First-principles data

Task: estimate the HSE06@PBE result for the (11-20) ordered Ga0.5Al0.5N surface [P3m1] (7.9 Å thick film).
Answer: electron affinity 3.15 eV

Task: estimate the DFT-LDA result for a two-dimensional (2D) nanosheet of CrCl3 [P3_212] (1 monolayer).
Answer: electron affinity 4.98 eV

Task: estimate the AM05 result for the (110) surface of Lu2Si2O7 [C2/m] (15.9 Å film).
Answer: electron affinity 2.23 eV

Q: What does DFT (PBEsol) give for the (11-20) CuPt-ordered Ga0.5Al0.5As surface (6.0 Å thick film)?
A: The electron affinity is 5.01 eV.